Computed values

crystal & symmetry & system & method & nearest-neighbour Br–Zr distance, charge state 0 [Å] & Br displacement from the ideal lattice site, charge state 0 [Å] \\
\hline
HfZrO$_4$ & P-1, triclinic & Br$_{O}$, ordered alloy, 2i site coordinated by 1 Hf, 2 Zr and 1 O, mean distance 2.20 Å & r2SCAN & 2.50 & 0.81 \\